- In₂BAs₃ [P3m1, no. 156], -0.5% axial strain in the [0001] direction: MACE-MPA-0 (machine-learned potential) energy relative to the unstrained cell 0.182 meV/atom, uniaxial stress, positive in tension -0.479 GPa
- ordered Al₀.₅Ga₀.₅P₀.₅As₀.₅ [Pmc2₁, no. 26], under 1 GPa pressure: DFT-PBEsol (remark: doubtful) mean electronic relative permittivity 10.20, long-wavelength refractive index (mean over directions) 3.193
- InAuSb₂ [P3m1, no. 156]: DFT-PBE lowest optical phonon at the zone centre (negative if imaginary) 20.70 cm⁻¹
- As₄SeO [Pc, no. 7]: rev-vdW-DF2 lattice constant a 6.246 Å, lattice constant b 10.85 Å, lattice constant c 3.773 Å, density 5.367 g/cm³, mean distance to the nearest neighbour 2.280 Å, β of the conventional cell 107.3 °
- SnZnO2 [P21/m]: SevenNet-l3i5+D3(BJ) (machine-learned potential) lowest optical phonon at the zone centre (negative if imaginary) 59.76 cm⁻¹
- Co₃Ni₂Ag [P-3m1, no. 164], at the lattice parameters of Co₃Ni₂Cu: PW91 density of states within about 0.2 eV of the Fermi level 1.069 states/eV per atom, spin polarisation near the Fermi level -69.77 %, largest spin moment on one atom 1.705 μB
- ScInGe [F-43m, no. 216]: DFT-r2SCAN volume 24.3 Å³/atom
- Hf3SSe5 [R3], +1% biaxial strain in the (0001) plane, other dimensions held: HSE06@PBE calculated band gap 1.48 eV
- 2H-SiC, -0.5% axial strain in the [0001] direction: HSE06@PBE calculated smallest direct gap 5.044 eV [expt.: unstrained SiC (cubic, F-43m): smallest direct gap 6.0 eV (300 K)]
- W3Mo5N8 [P-3m1]: PET-OMat-S (machine-learned potential) lowest optical phonon at the zone centre (negative if imaginary) 56.89 cm⁻¹
- LiSrLaZr₃O₉ [P3m1, no. 156]: DFT-PBE formation energy -3.18 eV/atom
- Al₂CS [R3m, no. 160]: MACE-MPA-0 (machine-learned potential) elastic constant C44 39.20 GPa
- MgCdZn2O4 [Imm2]: HSE06+D3(BJ) (remark: doubtful: it includes the strain energy of another functional's geometry) energy relative to the P4/mmm order 1.570 meV/atom
- CoPtAl [F-43m, no. 216]: DFT (LDA) density of states within about 0.2 eV of the Fermi level 1.283 states/eV per atom, mean Fermi velocity 2.261 10⁵ m/s, spin polarisation near the Fermi level -68.47 %, largest spin moment on one atom 1.528 μB
- CoNi₃GeSi₃ [Pm, no. 6]: DFT-r2SCAN density of states within about 0.2 eV of the Fermi level 0.268 states/eV per atom
- GeSi₂N₄ [Cc, no. 9]: DFT-PBEsol electron effective mass 0.56 m_e